We ran one-shot HSE06 on r²SCAN+rVV10 orbitals and geometries on a free-standing (001) film of 6 cation layers cut from tetragonal (P42/nmc) HfO2 (indexed on a 3.6 × 3.6 × 5.2 Å cell, with 1 HF taken up on each face per 25 Å² cell) (remark: not checked against measurements; the film left that phase as it relaxed, and what it became depends on the search; sensitive to the arrangement of H; the k-mesh can miss a band edge) and found that its ionisation energy (face with the higher vacuum level) is 8.69 eV, its ionisation energy (face with the lower vacuum level) is 8.47 eV, its electron affinity (face with the higher vacuum level) is 2.76 eV, its electron affinity (face with the lower vacuum level) is 2.54 eV and its calculated band gap (counting any surface states) is 5.93 eV.
When a free-standing (101) film of 6 cation layers cut from polar orthorhombic (Pca21) Hf0.5Zr0.5O2 (polar axis c, Hf and Zr in alternate planes, with 3 H2O taken up on each face and 1 × (H⁺ taken off on the positive face and H⁺ added on the negative face) per 37 Å² cell) is calculated with r²SCAN+rVV10 (remark: the same calculation in HSE06 missed its lab check; sensitive to the arrangement of H; the k-mesh can miss a band edge), the ionisation energy (from the bulk band edge, polarization's positive face) is 6.80 eV and the ionisation energy (from the bulk band edge, polarization's negative face) is 5.54 eV.